DFT results

interstitial O atom in the vicinity of the a-Al2O3/a-In3GaZn2O8 interface, depth of 1.3 Å in amorphous Al2O3 from interface 1, 2 O neighbor(s) in charge state +2, 3 Al neighbor(s) in charge state -2 / HSE06 (remark: one site in one model) / spin-only total magnetic moment of the supercell, charge state +1: 1 μB / shortest bond distance from the O atom, to a neighboring O, charge state +1: 1.293 Å / intrinsic atomic orbital charge, O atom, q = +1: -0.17 e / maximum Hirshfeld spin moment on a single atom (O), charge state +1: 0.51 μB
a Ga dangling bond (backed by three N) with added SH near the interface of SiO2 on the polar faces of GaN, 0.6 Å into the GaN from interface 1, the Ga face, (0001), of GaN against SiO2 / HSE06 (remark: one site in one model; the passivant also bonds to other atoms; its depth differs with its charge) / spin-only total magnetic moment of the supercell, charge state +2: 0.00 μB
interstitial O atom in the vicinity of the a-Al2O3/a-InGaZn4O7 interface, on the a-Al2O3 side, 0.1 Å from interface 1, bonds: 2 O at charge +2, 2 Al and 3 Zn at charge -2 / HSE06 (remark: one site in one model; the defect moves or rebonds away from this site) / spin-only total magnetic moment of the supercell, charge state -1: 1 μB / shortest bond length of the O atom, to Al, charge state -1: 1.881 Å / intrinsic atomic orbital charge, O atom, q = -1: -0.91 e / maximum Hirshfeld spin moment on a single atom (O), charge state -1: 0.47 μB
an O vacancy near the interface of amorphous Al2O3 on monolayer WSe2, 3.8 Å into the amorphous Al2O3 from interface 2, at a site bonded to 3 Al / HSE06+D3(BJ) (remark: one site in one model) / spin-only total magnetic moment of the supercell, charge state +2: 0.00 μB / shortest Al···Al separation across the vacancy, charge state +2: 3.28 Å